Q: What does r²SCAN give for an O atom (bonded to 2 In, 1 Ga and 1 Zn; to 1 In and 3 Zn without the defect; 2.76 Å from the defect) at an O vacancy holding one H (charge -1; as H on metal; the missing O was bonded to 1 In and 3 Zn; nearest metals In at 1.6 Å, In at 1.8 Å, Zn at 2.0 Å, Zn at 3.6 Å and In at 3.9 Å) in melt-quenched amorphous InGaZnO₄ (quench rate 270 K/ps) (remark: not checked against measurements; a learned potential made the glass; metals trap two of the electrons, and in HSE06 such forms are almost never as stable as charge +1; includes a lasting rearrangement of the glass; without the cell's charged background, about 0.2 eV higher per unit of positive charge; with the core hole its sign may differ)?
A: The initial-state O 1s core-level binding energy shift relative to the O average in the defect-free film is 0.25 eV and the initial-state O 1s core-level shift (CLS) from the same atom's binding energy in the pristine structure is 0.09 eV.